Computed values

r2SCAN with HSE06 band edges gives O on C's site in C (Fd-3m) (remark: a charge may not be stable) a lowest stable net charge of -2 e.
r2SCAN with HSE06 band edges gives a zinc dopant on an aluminum site in Al7BN8 (Cm) (chemically ordered alloy, 4b site, 4 N neighbors, mean bond length 1.90 Å) (remark: a further charge may be stable; this method missed its lab check) a lowest stable net charge of -1 e.